Computed values

With SCAN+rVV10, we obtain for Mg2ScWS5O [P1, No. 1] (remark: doubtful: it includes the strain energy of another functional's geometry) an energy of mixing from Mg2ScWO6 and Mg2ScWS6 in the R3 structure of 54.77 meV/atom.